Computed values

Compound & Symmetry & Case & Theory & r2SCAN-calculated energy of nondissociative adsorption of H$_{2}$ [eV] \\
\hline
chalcopyrite magnesium silicon phosphide & - & (110)-oriented surface & r²SCAN & -0.14 \\
intermetallic YRh$_{3}$ & P6$_{3}$/mmc & (10-10)-oriented surface & r²SCAN & -0.17 \\